Calculated properties

1. Mn5Ni [Amm2], +3% uniaxial strain along [010]: r2SCAN calculated band gap 0.00 eV